First-principles data

Mg2AsH (P21/m) / r2SCAN shifted to the HSE06 gap / zero-frequency electronic refractive index 2.34 / electronic dielectric constant 5.49 / n at 589 nm 2.54 / zero-frequency electronic birefringence Δn(0) 0.275 / Δn at 589 nm 0.372 / photon energy at which the direct absorption coefficient reaches 1 μm⁻¹ 2.80 eV
rhombohedral sodium metaborate (R3̄c, rhombohedral) / r2SCAN shifted to the HSE06 gap / zero-frequency electronic refractive index 1.54 / electronic dielectric constant 2.37 / n at 589 nm 1.55 / zero-frequency electronic birefringence Δn(0) 0.097 / Δn at 589 nm 0.101 / Abbe value 70 [experimental value: refractive index 1.57 (at 589 nm, middle principal value)]
triclinic C₃₁H₃₂BrN₃O₃ (P1, triclinic) / r2SCAN+rVV10 shifted to the HSE06 gap / zero-frequency electronic refractive index 1.77 / electronic dielectric constant 3.12 / n at 589 nm 1.82 / zero-frequency electronic birefringence Δn(0) 0.275 / Δn at 589 nm 0.324 / Abbe value 20
NaLiGe2Br6 (C2/c) / r2SCAN+rVV10 shifted to the HSE06 gap / zero-frequency electronic refractive index 2.05 / electronic dielectric constant 4.20 / n at 589 nm 2.14 / zero-frequency electronic birefringence Δn(0) 0.056 / Δn at 589 nm 0.068 / Abbe value 16
monoclinic NiFe₂(PO₄)₂ (P2₁, monoclinic) / r2SCAN+U shifted to the HSE06 gap / zero-frequency electronic refractive index 1.75 / electronic dielectric constant 3.07 / n at 589 nm 1.78 / zero-frequency electronic birefringence Δn(0) 0.043 / Δn at 589 nm 0.044 / Abbe value 45
C22H34Al2N2 (P-1) / r2SCAN+rVV10 shifted to the HSE06 gap / zero-frequency electronic refractive index 1.71 / electronic dielectric constant 2.93 / n at 589 nm 1.76 / zero-frequency electronic birefringence Δn(0) 0.312 / Δn at 589 nm 0.370 / Abbe value 19
hexagonal lanthanum indate (P6₃cm, hexagonal) / r2SCAN shifted to the HSE06 gap / zero-frequency electronic refractive index 1.98 / electronic dielectric constant 3.93 / n at 589 nm 2.03 / zero-frequency electronic birefringence Δn(0) 0.011 / Δn at 589 nm 0.011 / Abbe value 27
orthorhombic EuP₆N₁₂H₄ (Fmm2, orthorhombic) / r2SCAN shifted to the HSE06 gap / zero-frequency electronic refractive index 1.87 / electronic dielectric constant 3.49 / n at 589 nm 1.90 / zero-frequency electronic birefringence Δn(0) 0.004 / Δn at 589 nm 0.002 / Abbe value 36
monoclinic BaAg₂SiTe₂S₂ (C2, monoclinic) / r2SCAN+rVV10 shifted to the HSE06 gap / zero-frequency electronic refractive index 2.66 / electronic dielectric constant 7.07 / n at 589 nm 2.93 / zero-frequency electronic birefringence Δn(0) 0.154 / Δn at 589 nm 0.236 / photon energy at which the direct absorption coefficient reaches 1 μm⁻¹ 2.39 eV
monoclinic osmium oxide tetrafluoride (P2₁/c, monoclinic) / r2SCAN+rVV10 shifted to the HSE06 gap / zero-frequency electronic refractive index 1.86 / electronic dielectric constant 3.46 / n at 589 nm 1.93 / zero-frequency electronic birefringence Δn(0) 0.348 / Δn at 589 nm 0.355 / photon energy at which the direct absorption coefficient reaches 1 μm⁻¹ 2.59 eV
Ni3Mn3Te2O16 (Cm) / r2SCAN+U shifted to the HSE06 gap / zero-frequency electronic refractive index 2.39 / electronic dielectric constant 5.72 / n at 589 nm 2.74 / zero-frequency electronic birefringence Δn(0) 0.276 / Δn at 589 nm 0.409 / photon energy at which the direct absorption coefficient reaches 1 μm⁻¹ 2.11 eV
rhombohedral K₂YInCl₆ (R3, rhombohedral) / r2SCAN+rVV10 shifted to the HSE06 gap / zero-frequency electronic refractive index 1.73 / electronic dielectric constant 2.99 / n at 589 nm 1.77 / zero-frequency electronic birefringence Δn(0) 0.011 / Δn at 589 nm 0.010 / Abbe value 23
triclinic C₄H₈Li₂O₈ (P1̄, triclinic) / r2SCAN+rVV10 shifted to the HSE06 gap / zero-frequency electronic refractive index 1.56 / electronic dielectric constant 2.42 / n at 589 nm 1.57 / zero-frequency electronic birefringence Δn(0) 0.057 / Δn at 589 nm 0.060 / Abbe value 64
CuGaTeS (Cc) / r2SCAN shifted to the HSE06 gap / zero-frequency electronic refractive index 2.93 / electronic dielectric constant 8.58 / n at 589 nm 3.43 / zero-frequency electronic birefringence Δn(0) 0.019 / Δn at 589 nm 0.153 / photon energy at which the direct absorption coefficient reaches 1 μm⁻¹ 1.79 eV
orthorhombic AgMgPt₂O₆ (Cmmm, orthorhombic) / r2SCAN shifted to the HSE06 gap / zero-frequency electronic refractive index 2.70 / electronic dielectric constant 7.28 / n at 589 nm 2.82 / zero-frequency electronic birefringence Δn(0) 0.038 / Δn at 589 nm 0.198 / photon energy at which the direct absorption coefficient reaches 1 μm⁻¹ 1.81 eV
orthorhombic Ba₃CuSb₂O₉ (Cmc2₁, orthorhombic) / r2SCAN shifted to the HSE06 gap / zero-frequency electronic refractive index 2.04 / electronic dielectric constant 4.17 / n at 589 nm 2.15 / zero-frequency electronic birefringence Δn(0) 0.022 / Δn at 589 nm 0.050 / photon energy at which the direct absorption coefficient reaches 1 μm⁻¹ 2.45 eV